First-principles data

hexagonal NiTe, (10-11)-oriented surface, terminated by half a layer of Ni over Te
functional: r2SCAN
tensile surface stress averaged over directions: 2.4 N/m

ordered GeTe0.25Se0.75 (Pmn21), (110)-oriented surface, terminated by half a layer of Te over Ge
functional: r2SCAN+rVV10
tensile surface stress averaged over directions: 0.3 N/m